{"compound": "Ga2AlAs3(100)", "space_group": "Imm2, No. 44", "system": "4.0 Å thick film", "method": "r2SCAN+D3(BJ)-ATM", "electron affinity [eV]": 3.6}
{"compound": "Pb2SSe", "space_group": "P4/nmm", "system": "(100) surface, 8.6 Å film", "method": "GGA-PBEsol", "electron affinity [eV]": 3.5}